Hf4O4TeS3 [I4mm, No. 107], ordered, space group I4mm, 57% unlike pairs by DD-RSH-CAM → calculated band gap Eg 2.19 eV